V<sub>3</sub>Si<sub>2</sub>O<sub>8</sub> (#7), temperature: 600 K / r2SCAN+U / cubic forces at classical thermal displacements percent of harmonic 21 / four phonon percent of heat carrying phonons scattering 3 / tunnelling percent of conductivity 11
Bi2AsS2 (C2/m), at 600 K / r2SCAN+rVV10 / cubic forces at classical thermal displacements percent of harmonic 26 / four phonon percent of heat carrying phonons scattering 20 / tunnelling percent of conductivity 15
HfVO<sub>4</sub> (#12), temperature: 300 K / r2SCAN+U / cubic forces at classical thermal displacements percent of harmonic 14 / four phonon percent of heat carrying phonons scattering 8 / tunnelling percent of conductivity 4
Sr2ZnP2 (Ibam), at 300 K / r2SCAN+rVV10 / cubic forces at classical thermal displacements percent of harmonic 19 / four phonon percent of heat carrying phonons scattering 6 / tunnelling percent of conductivity 6
BaHo2O4 (Pnma), at 300 K / DFT (r2SCAN) / cubic forces at classical thermal displacements percent of harmonic 15 / four phonon percent of heat carrying phonons scattering 5 / tunnelling percent of conductivity 6
MoB (I41/amd), at 600 K / DFT (r2SCAN) / cubic forces at classical thermal displacements percent of harmonic 16 / four phonon percent of heat carrying phonons scattering 5 / tunnelling percent of conductivity 2
MgZnSeS (#160), temperature: 600 K / DFT (r2SCAN) / cubic forces at classical thermal displacements percent of harmonic 29 / four phonon percent of heat carrying phonons scattering 23 / tunnelling percent of conductivity 2
LiUO2(BO3) (P21/c), at 600 K / DFT (r2SCAN) / cubic forces at classical thermal displacements percent of harmonic 22 / four phonon percent of heat carrying phonons scattering 25 / tunnelling percent of conductivity 28